Computed values

Formula  Space group  Case  Functional  Result
wurtzite AlN  P63mc  (Hf_Al + Y_Al) complex, charge 0, spin 1/2, about C1 symmetry, nucleus: N with 3 Al at 1.87 to 1.89 Å and 1 Hf at 2.10 Å, 2.1 Å from the atom with the most spin  PBEsol on HSE06 geometries  ¹⁴N Fermi contact hyperfine constant 12.4 MHz; ¹⁴N anisotropic hyperfine constant b (A∥ = a + 2b) 1.58 MHz; quadrupolar coupling constant C_Q for nitrogen-14 -0.82 MHz; Voronoi atomic spin population ρ 0.037 electrons
the first transition state in the aqueous cleavage of the Si-C bond of SiF3-CH2OH (a cluster model of a low-k film, as made or after a plasma) by acid hydrolysis with H3O⁺  -  3 further explicit waters, etchant at 1 mol/L, associative path; at this point: Si-O forms and 2 H transfers  B3LYP-D4/C-PCM  r(Si–C_leaving) 1.894 Å; imaginary frequency (absolute value) 826 cm^-1; length of the forming Si–O bond 1.919 Å; angle θ between the incipient bond and the bond to the leaving group (LG) 86 °